Computed values

## CH3CH2OH(ads) on Ru(0001) at a preadsorbed DMBD coverage of 1.3 nm⁻², 1.59 nm² cell, dmbd: 2,3-dimethylbutadiene
rev-vdW-DF2 results
minimum adsorbate–surface O–Ru distance: 2.34 Å
length of the longest C-H bond within the adsorbed species: 1.11 Å
d(C–C) in the adsorbate: 1.51 Å
d(C–O) in the adsorbate: 1.46 Å
d(O–H) in the adsorbate: 0.99 Å